First-principles data

1. SnGeO2 in P4/nmm, neutral Sn-on-Ge antisite, 32-atom cell, from the pure elements: DFT (LDA) ΔEf -0.25 eV
2. Hf4Zr2C3N3 in C2/m: DFT (LDA) average volume per atom 11.7 Å3/atom